{"formula": "Ba4PdZn3", "sg": "Pmm2", "xc": "DFT (r2SCAN)", "wavelength of the dip in R(λ) [nm]": 450, "reflectivity at the dip [%]": 35}
{"formula": "Mg2NiGa", "sg": "No. 194", "xc": "DFT (r2SCAN)", "wavelength of the dip in R(λ) [nm]": 480, "reflectivity at the dip [%]": 46}
{"formula": "TaRhPdPt", "sg": "I-4m2", "xc": "DFT (r2SCAN)", "wavelength of the dip in R(λ) [nm]": 600, "reflectivity at the dip [%]": 50}
{"formula": "ScPdAgIn", "sg": "No. 216", "xc": "DFT (r2SCAN)", "wavelength of the dip in R(λ) [nm]": 480, "reflectivity at the dip [%]": 29}
{"formula": "TiCr", "sg": "No. 194", "xc": "DFT (r2SCAN)", "wavelength of the dip in R(λ) [nm]": 430, "reflectivity at the dip [%]": 53}
{"formula": "Mg5Zn4Sn", "sg": "No. 123", "xc": "DFT (r2SCAN)", "wavelength of the dip in R(λ) [nm]": 550, "reflectivity at the dip [%]": 76}
{"formula": "SrIn2As", "sg": "No. 38", "xc": "r²SCAN+rVV10", "wavelength of the dip in R(λ) [nm]": 630, "reflectivity at the dip [%]": 51}
{"formula": "NiIn2", "sg": "Fm-3m", "xc": "DFT (r2SCAN)", "wavelength of the dip in R(λ) [nm]": 590, "reflectivity at the dip [%]": 45}
{"formula": "MnCuSb2", "sg": "No. 38", "xc": "DFT (r2SCAN)", "wavelength of the dip in R(λ) [nm]": 480, "reflectivity at the dip [%]": 55}
{"formula": "Y4Ru3Pt", "sg": "No. 123", "xc": "DFT (r2SCAN)", "wavelength of the dip in R(λ) [nm]": 400, "reflectivity at the dip [%]": 37}
{"formula": "La2Au2Zn", "sg": "No. 127", "xc": "DFT (r2SCAN)", "wavelength of the dip in R(λ) [nm]": 440, "reflectivity at the dip [%]": 37}
{"formula": "ZrNb3Ru4", "sg": "No. 47", "xc": "DFT (r2SCAN)", "wavelength of the dip in R(λ) [nm]": 720, "reflectivity at the dip [%]": 50}
{"formula": "Fe2CoAl", "sg": "P4mm", "xc": "DFT (r2SCAN)", "wavelength of the dip in R(λ) [nm]": 660, "reflectivity at the dip [%]": 55}
{"formula": "K3Pd3As2", "sg": "No. 166", "xc": "r²SCAN+rVV10", "wavelength of the dip in R(λ) [nm]": 500, "reflectivity at the dip [%]": 14}
{"formula": "SrMgGe3", "sg": "No. 63", "xc": "DFT (r2SCAN)", "wavelength of the dip in R(λ) [nm]": 660, "reflectivity at the dip [%]": 36}
{"formula": "Sr2AuZn3Sn4", "sg": "P-4m2", "xc": "DFT (r2SCAN)", "wavelength of the dip in R(λ) [nm]": 720, "reflectivity at the dip [%]": 50}
{"formula": "Ti2RuZn", "sg": "No. 123", "xc": "DFT (r2SCAN)", "wavelength of the dip in R(λ) [nm]": 430, "reflectivity at the dip [%]": 48}
{"formula": "MgGaSn", "sg": "No. 2", "xc": "DFT (r2SCAN)", "wavelength of the dip in R(λ) [nm]": 420, "reflectivity at the dip [%]": 66}
{"formula": "MnFeCoGe", "sg": "F-43m", "xc": "DFT (r2SCAN)", "wavelength of the dip in R(λ) [nm]": 430, "reflectivity at the dip [%]": 46}
{"formula": "Y5RuCu4", "sg": "No. 123", "xc": "DFT (r2SCAN)", "wavelength of the dip in R(λ) [nm]": 400, "reflectivity at the dip [%]": 31}
{"formula": "BaMgZn2Al", "sg": "No. 119", "xc": "DFT (r2SCAN)", "wavelength of the dip in R(λ) [nm]": 690, "reflectivity at the dip [%]": 54}
{"formula": "Zr2Ta3W", "sg": "No. 166", "xc": "DFT (r2SCAN)", "wavelength of the dip in R(λ) [nm]": 650, "reflectivity at the dip [%]": 54}
{"formula": "TiCoNiGe", "sg": "F-43m", "xc": "DFT (r2SCAN)", "wavelength of the dip in R(λ) [nm]": 620, "reflectivity at the dip [%]": 39}
{"formula": "Sc2Cu4Ga3Al", "sg": "No. 115", "xc": "DFT (r2SCAN)", "wavelength of the dip in R(λ) [nm]": 480, "reflectivity at the dip [%]": 41}
{"formula": "Ba4SrInAl5", "sg": "P-6m2", "xc": "DFT (r2SCAN)", "wavelength of the dip in R(λ) [nm]": 490, "reflectivity at the dip [%]": 45}
{"formula": "americium dioxide (AmO2)", "sg": "No. 225", "xc": "DFT (r2SCAN)", "wavelength of the dip in R(λ) [nm]": 560, "reflectivity at the dip [%]": 6}
{"formula": "skutterudite SrPt4Ge12", "xc": "DFT (r2SCAN)", "wavelength of the dip in R(λ) [nm]": 600, "reflectivity at the dip [%]": 43}
{"formula": "ThRu2Si2", "sg": "No. 139", "xc": "DFT (r2SCAN)", "wavelength of the dip in R(λ) [nm]": 400, "reflectivity at the dip [%]": 38}
{"formula": "Lu5NiPb3", "sg": "No. 193", "xc": "DFT (r2SCAN)", "wavelength of the dip in R(λ) [nm]": 540, "reflectivity at the dip [%]": 47}
{"formula": "ScPtSi2", "sg": "No. 62", "xc": "DFT (r2SCAN)", "wavelength of the dip in R(λ) [nm]": 460, "reflectivity at the dip [%]": 42}
{"formula": "YZnF6", "sg": "No. 225", "xc": "DFT (r2SCAN)", "wavelength of the dip in R(λ) [nm]": 600, "reflectivity at the dip [%]": 0.0}
{"formula": "TiTe2", "sg": "R-3m", "xc": "r²SCAN+rVV10", "wavelength of the dip in R(λ) [nm]": 630, "reflectivity at the dip [%]": 26}